Computed values

Ho2Sn2O7 in Fd-3m
functional: DFT (r2SCAN)
2p orbital population per O atom (occupied states): 5.0
O 2p-band center vs. VBM (occupied states): -2.13 eV